Calculated properties

## CdPbSSe in R3m, No. 160, +1.5% equibiaxial strain in (0001)
rev-vdW-DF2 results
mean electron mass: 0.22 m_e

## ZrHfSi2O8 in I-4m2, No. 119, -3% equibiaxial strain in (110)
PBEsol results
mean electron mass: 1.61 m_e

## AlCu2ScO4 in C2/m, No. 12
PBEsol results
mean electron mass: 0.66 m_e

## LiNa5S6 in Amm2, No. 38, -2.25% equibiaxial strain in (001)
LDA results
mean electron mass: 0.33 m_e

## Rb4HCl3 in I4/mmm, No. 139
PBEsol results
mean electron mass: 0.80 m_e

## Mo4Se7Te in Cm, -1% uniaxial strain along [001]
rev-vdW-DF2 results
remark: doubtful
mean electron mass: 0.57 m_e

## AuAsSSe in R3m, No. 160, 3 GPa
PBEsol results
mean electron mass: 0.20 m_e

## orthorhombic zinc germanium nitride, +1.2% equibiaxial strain in (010)
PBE results
mean electron mass: 0.16 m_e

## GaAlAs2 in P3m1, at 0.5 GPa
PBE+D4 results
mean electron mass: 0.06 m_e

## GaIn2YO6 in R3, No. 146, -2% uniaxial strain parallel to [1-100]
PBE results
mean electron mass: 0.25 m_e

## CdZn3S2Te2 in Cmm2, +1.5% uniaxial strain along [001], other dimensions held
r2SCAN results
mean electron mass: 0.14 m_e

## cubic PbTiO3 in Pm-3m, at 12 GPa
LDA results
mean electron mass: 0.61 m_e